Simulation summary

- C (space group Fd-3m), Pd on C's site, charge +1, 1 unpaired electron: PBEsol (partly with r2SCAN force constants) + T-matrix (remark: not checked against measurements; leaves out scattering by the defect's spin or reorientation; rough, as its spin state depends on the k-points) lowest resonance frequency of phonon scattering from scattering phase shifts, sharp and broad resonances alike 3.7 THz
- beta-Ga2O3 (space group C2/m), As on O's site, threefold (two tetrahedral Ga neighbors) O site, charge -1, As relaxed off the site: r2SCAN + T-matrix (remark: not checked against measurements; the defect's scattering is probably a little low; a charged defect's resonance can depend on the cell's size) lowest resonance frequency of phonon scattering from scattering phase shifts, sharp and broad resonances alike 2.4 THz
- 3C-carborundum, substitutional Br on the C site, defect charge of +1: HSE06 (partly with r2SCAN force constants) + T-matrix (remark: not checked against measurements; the defect's scattering is probably a little low; a charged defect's resonance can depend on the cell's size; from a small supercell, whose images affect the defect strongly) lowest resonance frequency of phonon scattering from scattering phase shifts, sharp and broad resonances alike 4.5 THz
- diamond-cubic germanium (space group Fd3̄m, #227), substitutional Hf impurity, charge-neutral defect, Hf relaxed from the lattice site to an interstitial-like position next to a vacancy: HSE06 (partly with r2SCAN force constants) + T-matrix (remark: not checked against measurements; rough, as its electronic state depends on the k-points) lowest resonance frequency of phonon scattering from scattering phase shifts, sharp and broad resonances alike 1.2 THz
- diamond cubic elemental silicon, Li interstitial, defect charge of +1: PBEsol (partly with r2SCAN force constants) + T-matrix (remark: not checked against measurements) lowest resonance frequency of phonon scattering from scattering phase shifts, sharp and broad resonances alike 6.4 THz
- cubic magnesium monoxide (MgO) (space group Fm3̄m, #225), C interstitial, charge-neutral, N↑ − N↓ = 2: HSE06 (partly with r2SCAN force constants) + T-matrix (remark: not checked against measurements; leaves out scattering by the defect's spin or reorientation) lowest resonance frequency of phonon scattering from scattering phase shifts, sharp and broad resonances alike 5.1 THz
- hexagonal gallium mononitride, Cl interstitial, defect charge of +1: HSE06 (partly with r2SCAN force constants) + T-matrix (remark: not checked against measurements; the defect's scattering is probably a little low; a charged defect's resonance can depend on the cell's size; rough, as a distortion around the defect is nearly unstable) lowest resonance frequency of phonon scattering from scattering phase shifts, sharp and broad resonances alike 1.4 THz
- zinc blende gallium monoarsenide (space group F4̄3m, #216), substitutional Ir on the Ga site, net charge: +1, unpaired electrons: 1: HSE06 (partly with r2SCAN force constants) + T-matrix (remark: not checked against measurements; the defect's scattering is probably a little low; a charged defect's resonance can depend on the cell's size; leaves out scattering by the defect's spin or reorientation; rough, as its electronic state depends on the k-points) lowest resonance frequency of phonon scattering from scattering phase shifts, sharp and broad resonances alike 1.1 THz
- bixbyite diindium trioxide (space group Ia3̄, #206), substitutional vanadium on the In site, indium site of C2 point symmetry, defect with charge +2 e: HSE06 (partly with r2SCAN force constants) + T-matrix (remark: not checked against measurements; the defect's scattering is probably a little low; a charged defect's resonance can depend on the cell's size) lowest resonance frequency of phonon scattering from scattering phase shifts, sharp and broad resonances alike 3.1 THz
- zinc-blende GeSi (space group F-43m), Nb on Ge's site, ordered model, charge -1, 2 unpaired electrons: PBEsol (partly with r2SCAN force constants) + T-matrix (remark: not checked against measurements; leaves out scattering by the defect's spin or reorientation; from a small supercell, whose images affect the defect strongly; the real, disordered material conducts heat much less well) lowest resonance frequency of phonon scattering from scattering phase shifts, sharp and broad resonances alike 2.1 THz
- zinc blende ZnSe, substitutional Si on the Zn site, defect charge of +2: PBEsol (partly with r2SCAN force constants) + T-matrix (remark: not checked against measurements; the defect's scattering is probably a little low; a charged defect's resonance can depend on the cell's size) lowest resonance frequency of phonon scattering from scattering phase shifts, sharp and broad resonances alike 2.8 THz
- alpha-Al2O3 (space group R-3c), vacancy on O's site, charge +2: HSE06 (partly with r2SCAN force constants) + T-matrix (remark: not checked against measurements; the defect's scattering is probably a little low; a charged defect's resonance can depend on the cell's size; a lower structure may have been missed; this charge state may not be the stable one) lowest resonance frequency of phonon scattering from scattering phase shifts, sharp and broad resonances alike 8.8 THz
- cubic boron monoarsenide, substitutional Ti on the B site, charge 0, spin moment 1 μB, Ti off-site after relaxation, vacancy–interstitial-like geometry: r2SCAN + T-matrix (remark: not checked against measurements; leaves out scattering by the defect's spin or reorientation; rough, as its electronic state depends on the k-points) lowest resonance frequency of phonon scattering from scattering phase shifts, sharp and broad resonances alike 2.7 THz
- cubic indium monophosphide (space group F4̄3m, #216), B interstitial, defect charge of +1: r2SCAN + T-matrix (remark: not checked against measurements; the defect's scattering is probably a little low; a charged defect's resonance can depend on the cell's size) lowest resonance frequency of phonon scattering from scattering phase shifts, sharp and broad resonances alike 1.5 THz
- wurtzite BeO (space group P63mc), C on Be's site, charge -4, C relaxed off the site, like an interstitial beside a vacancy: PBEsol (partly with r2SCAN force constants) + T-matrix (remark: not checked against measurements; the defect's scattering is probably a little low; a charged defect's resonance can depend on the cell's size) lowest resonance frequency of phonon scattering from scattering phase shifts, sharp and broad resonances alike 5.4 THz
- cubic boron nitride (BN) (space group F4̄3m, #216), substitutional F on the N site, defect charge of +2: PBEsol (partly with r2SCAN force constants) + T-matrix (remark: not checked against measurements; the defect's scattering is probably a little low; a charged defect's resonance can depend on the cell's size) lowest resonance frequency of phonon scattering from scattering phase shifts, sharp and broad resonances alike 6.8 THz
- rutile SnO2 (space group P42/mnm), B on Sn's site, charge -1, B relaxed off the site, like an interstitial beside a vacancy: r2SCAN + T-matrix (remark: not checked against measurements; the defect's scattering is probably a little low; a charged defect's resonance can depend on the cell's size) lowest resonance frequency of phonon scattering from scattering phase shifts, sharp and broad resonances alike 3.0 THz
- zinc-blende InAs (space group F-43m), interstitial Cu, charge +1: r2SCAN + T-matrix (remark: not checked against measurements; the defect's scattering is probably a little low; a charged defect's resonance can depend on the cell's size; the host's gap nearly or wholly closes in this functional) lowest resonance frequency of phonon scattering from scattering phase shifts, sharp and broad resonances alike 1.3 THz
- rhombohedral IGZO (ZnInGaO₄) (space group R3m, #160), substitutional W on the In site, ordered model, q = +3: PBEsol (partly with r2SCAN force constants) + T-matrix (remark: not checked against measurements; the defect's scattering is probably a little low; a charged defect's resonance can depend on the cell's size; the change in the bonds probably reaches beyond the atoms calculated; the real, disordered material conducts heat much less well) lowest resonance frequency of phonon scattering from scattering phase shifts, sharp and broad resonances alike 1.5 THz
- baddeleyite-type hafnium(IV) oxide, substitutional Co on the Hf site, -2 charge state with 3 unpaired e⁻: r2SCAN + T-matrix (remark: not checked against measurements; the defect's scattering is probably a little low; a charged defect's resonance can depend on the cell's size; leaves out scattering by the defect's spin or reorientation; the host's anharmonic force constants fit less well than usual) lowest resonance frequency of phonon scattering from scattering phase shifts, sharp and broad resonances alike 4.4 THz